DFT results

## MoRh5Zr6 (Cmmm)
r2SCAN results
average QTAIM atomic volume of Zr: 13.7 Å3
average QTAIM atomic volume of Mo: 21.3 Å3
average QTAIM atomic volume of Rh: 21.9 Å3

## Fe4Nb4Si7 (I4/mmm)
r2SCAN results
average QTAIM atomic volume of Nb: 14.0 Å3
average QTAIM atomic volume of Fe: 11.3 Å3
average QTAIM atomic volume of Si: 13.9 Å3

## BiP2Sn (R-3m)
r2SCAN results
average QTAIM atomic volume of Sn: 19.9 Å3
average QTAIM atomic volume of Bi: 24.0 Å3
average QTAIM atomic volume of P: 23.9 Å3

## AgMgPdSc (F-43m)
r2SCAN results
average QTAIM atomic volume of Sc: 11.2 Å3
average QTAIM atomic volume of Mg: 6.1 Å3
average QTAIM atomic volume of Pd: 28.1 Å3
average QTAIM atomic volume of Ag: 26.1 Å3

## melilite-type Eu2MnO7Si2
r2SCAN+U results
average QTAIM atomic volume of Eu: 19.1 Å3
average QTAIM atomic volume of Mn: 12.0 Å3
average QTAIM atomic volume of Si: 2.9 Å3
average QTAIM atomic volume of O: 16.3 Å3

## CaO7P2Pd (Imma)
r2SCAN results
average QTAIM atomic volume of Ca: 12.5 Å3
average QTAIM atomic volume of Pd: 15.6 Å3
average QTAIM atomic volume of P: 2.8 Å3
average QTAIM atomic volume of O: 14.9 Å3

## Zr2Ru5B2P (P4/mbm)
r2SCAN results
average QTAIM atomic volume of Zr: 12.0 Å3
average QTAIM atomic volume of Ru: 15.3 Å3
average QTAIM atomic volume of B: 7.8 Å3
average QTAIM atomic volume of P: 13.7 Å3

## C9H4BrNS3 (C2/c)
r2SCAN+rVV10 results
average QTAIM atomic volume of C: 10.8 Å3
average QTAIM atomic volume of H: 6.3 Å3
average QTAIM atomic volume of N: 22.9 Å3
average QTAIM atomic volume of S: 25.0 Å3
average QTAIM atomic volume of Br: 33.3 Å3

## CrO6V2 (C2)
r2SCAN+U results
average QTAIM atomic volume of Cr: 7.8 Å3
average QTAIM atomic volume of V: 7.7 Å3
average QTAIM atomic volume of O: 15.1 Å3

## Bi4O18Sr2Ti5 (P1)
r2SCAN results
average QTAIM atomic volume of Sr: 15.3 Å3
average QTAIM atomic volume of Bi: 18.1 Å3
average QTAIM atomic volume of Ti: 7.0 Å3
average QTAIM atomic volume of O: 12.8 Å3

## La2PtZn5 (Cmcm)
r2SCAN results
average QTAIM atomic volume of La: 22.2 Å3
average QTAIM atomic volume of Pt: 29.2 Å3
average QTAIM atomic volume of Zn: 17.6 Å3

## Bi (I4/mmm)
r2SCAN+rVV10 results
average QTAIM atomic volume of Bi: 33.5 Å3

## Li2SbTl (Fm-3m)
r2SCAN results
average QTAIM atomic volume of Li: 4.0 Å3
average QTAIM atomic volume of Tl: 32.9 Å3
average QTAIM atomic volume of Sb: 46.5 Å3

## WRhB (Cmcm)
r2SCAN results
average QTAIM atomic volume of W: 12.6 Å3
average QTAIM atomic volume of Rh: 14.8 Å3
average QTAIM atomic volume of B: 7.3 Å3

## Ti3CoPt2 (P4/mmm)
r2SCAN results
average QTAIM atomic volume of Ti: 9.8 Å3
average QTAIM atomic volume of Co: 16.1 Å3
average QTAIM atomic volume of Pt: 21.5 Å3

## Se3TlU (C2/m)
r2SCAN+rVV10 results
average QTAIM atomic volume of Tl: 32.2 Å3
average QTAIM atomic volume of U: 19.9 Å3
average QTAIM atomic volume of Se: 34.4 Å3